{"compound": "WMoSTe3", "space_group": "No. 156", "system": "vanadium substituting for molybdenum, substituted fraction x = 1/4", "method": "vdW-DF-cx", "calculated gap between filled and empty levels [eV]": 0.000}
{"compound": "HfZrS2TeSe", "space_group": "No. 6", "method": "PBE+D3(BJ)", "calculated gap between filled and empty levels [eV]": 0.000}